At the harmonic transition-state theory on optB88-vdW//rev-vdW-DF2 level, the reaction iPr-amd* → CH3CH(CH3)NCCH3* + CH3CH(CH3)N* on Si-terminated CoSi2(111) (iPr-amd: N,N'-diisopropylacetamidinate) (remark: the same calculation in rev-vdW-DF2 missed its lab check on barriers) shows a log10(k_1/s⁻¹), forward step, T = 200 °C of 4.2, a log10(k_1/s⁻¹), forward step, T = 300 °C of 5.8, a log10(k_1/s⁻¹), forward step, T = 400 °C of 7.0 and a log10 k_b (s⁻¹ per site, unit coverages) at 300 °C of 3.4.

According to r²SCAN+rVV10, the reaction Si-C + NH3 → Si-NH2 + H-C of one molecule with one Si-C bond in OSG network (SiCOH) of composition Si₃₂C₁₆O₄₈H₃₂ whose bridging units are 25% CH₂ (at one 1.88 Å bond picked for a low transition state, with the attacked Si bonded to 1 O and 3 C, and the leaving C to 2 H and 2 Si at angles of 103°, 112° and 120° to the bond) (remark: this method missed its lab check on reaction energies; the glass is a bond-switching model) has a reaction free energy (25 °C, 1 bar of each gas) of 0.12 eV, a reaction free energy (400 °C, 1 bar of each gas) of 0.68 eV and a reaction free energy (900 °C, 1 bar of each gas) of 1.38 eV.